Simulation summary

r2SCAN+rVV10 predicts that Pca2₁ ZrO$_{2}$ with 6.25% Ce on the cation sites ((111) film, in-plane biaxial strain +3%, a single quasi-random Zr$_{30}$Ce$_{2}$O$_{64}$ configuration) has an effective coordination number of Ce of 6.6, a mean bond length of Ce of 2.278 Å, an effective coordination number of Zr of 6.4, a mean bond length of Zr of 2.153 Å, an effective coordination number of O of 3.2 and a mean bond length of O of 2.161 Å. r2SCAN+rVV10 predicts that Pca2₁ Hf$_{0.5}$Zr$_{0.5}$O$_{2}$ with 18.8% Ce on the cation sites (zero pressure, one Hf$_{13}$Zr$_{13}$Ce$_{6}$O$_{64}$ SQS) has an effective coordination number of Ce of 6.8, a mean bond length of Ce of 2.273 Å, an effective coordination number of Hf of 6.7, a mean bond length of Hf of 2.139 Å, an effective coordination number of Zr of 6.7 and a mean bond length of Zr of 2.151 Å. r2SCAN+rVV10 predicts that HfO$_{2}$ in the tetragonal P42/nmc phase with 6.25% cerium substitution on the cation sublattice (on a (111) polar-phase template at 0% epitaxial strain, in its own energetically favored orientation, one Hf$_{30}$Ce$_{2}$O$_{64}$ quasirandom configuration) has an effective coordination number of Ce of 7.5, a mean bond length of Ce of 2.290 Å, an effective coordination number of Hf of 6.6, a mean bond length of Hf of 2.140 Å, an effective coordination number of O of 3.3 and a mean bond length of O of 2.149 Å. r2SCAN+rVV10 gives tetragonal (P42/nmc) HfO2 with Ce on 12.5% of the cation sites, with the dopants clustered on neighbouring sites (stress-free, Hf28Ce4O64 cell) (remark: the tetragonal cell is distorted, and is tetragonal only on average) an effective coordination number of Ce of 7.6, a mean bond length of Ce of 2.302 Å, an effective coordination number of Hf of 6.5, a mean bond length of Hf of 2.134 Å, an effective coordination number of O of 3.3 and a mean bond length of O of 2.152 Å. r2SCAN+rVV10 gives tetragonal (P42/nmc) ZrO2 with Ce on 12.5% of the cation sites (clamped to the polar phase's (111) plane at 0% biaxial strain, in its own lowest orientation, one quasi-random Zr28Ce4O64 cell) an effective coordination number of Ce of 7.5, a mean bond length of Ce of 2.295 Å, an effective coordination number of Zr of 6.6, a mean bond length of Zr of 2.161 Å, an effective coordination number of O of 3.3 and a mean bond length of O of 2.175 Å. r2SCAN+rVV10 predicts that Pca2₁ Hf$_{0.5}$Zr$_{0.5}$O$_{2}$ with 12.5% Ce on the cation sites ((001) film, in-plane biaxial strain 0%, a single quasi-random Hf$_{14}$Zr$_{14}$Ce$_{4}$O$_{64}$ configuration) has an effective coordination number of Ce of 6.8, a mean bond length of Ce of 2.270 Å, an effective coordination number of Hf of 6.8, a mean bond length of Hf of 2.137 Å, an effective coordination number of Zr of 6.7 and a mean bond length of Zr of 2.149 Å. r2SCAN+rVV10 gives Pca2₁ ZrO$_{2}$ with 12.5% Ce on the cation sites (zero pressure, one Zr$_{28}$Ce$_{4}$O$_{64}$ SQS) an effective coordination number of Ce of 6.8, a mean bond length of Ce of 2.272 Å, an effective coordination number of Zr of 6.7, a mean bond length of Zr of 2.150 Å, an effective coordination number of O of 3.4 and a mean bond length of O of 2.160 Å. r2SCAN+rVV10 gives Hf$_{0.5}$Zr$_{0.5}$O$_{2}$ in the tetragonal P42/nmc phase with 6.25% cerium substitution on the cation sublattice (on a (001) polar-phase template at -2% epitaxial strain, in its own energetically favored orientation, one Hf$_{15}$Zr$_{15}$Ce$_{2}$O$_{64}$ quasirandom configuration) an effective coordination number of Ce of 7.7, a mean bond length of Ce of 2.279 Å, an effective coordination number of Hf of 6.7, a mean bond length of Hf of 2.134 Å, an effective coordination number of Zr of 7.0 and a mean bond length of Zr of 2.154 Å. r2SCAN+rVV10 predicts that P21/c ZrO$_{2}$ with 3.12% of the cations replaced by Ce (zero pressure, one Zr$_{31}$CeO$_{64}$ SQS) has an effective coordination number of Ce of 6.7, a mean bond length of Ce of 2.250 Å, an effective coordination number of Zr of 6.7, a mean bond length of Zr of 2.144 Å, an effective coordination number of O of 3.4 and a mean bond length of O of 2.147 Å.